DFT results

According to r²SCAN+rVV10, Al2Y3 in P4/mmm (at 6 GPa) has a density of states within about 0.2 eV of the Fermi level of 0.610 states/eV per atom.
At the BEEF-vdW level, Np in Im-3m shows a density of states within about 0.2 eV of the Fermi level of 3.732 states/eV per atom and a mean Fermi velocity of 2.610 10⁵ m/s.
At the mBEEF level, Ba2CdPb7 in P-4m2 (on the lattice of Ba2CdIn7) shows a density of states within about 0.2 eV of the Fermi level of 0.373 states/eV per atom.
According to TASK, Zr3O in P6322 (-1% biaxial strain in the (0001) plane) has a density of states within about 0.2 eV of the Fermi level of 0.543 states/eV per atom.
At the r²SCAN+D3(BJ) level, HfTe2 in P63/mmc shows a density of states within about 0.2 eV of the Fermi level of 0.170 states/eV per atom.
At the LDA level, HgGeTe in P3m1 shows a density of states within about 0.2 eV of the Fermi level of 0.308 states/eV per atom and a mean Fermi velocity of 7.900 10⁵ m/s.
At the vdW-DF3-opt1 level, Ga2Al2NSb3 in P3m1 (on the lattice of Ga2Al2NAs3) shows a density of states within about 0.2 eV of the Fermi level of 0.147 states/eV per atom.
At the r2SCAN level, PtPdFe3 in I4mm shows a density of states within about 0.2 eV of the Fermi level of 0.670 states/eV per atom, a spin polarisation near the Fermi level of -62.72 % and a largest spin moment on one atom of 3.051 μB.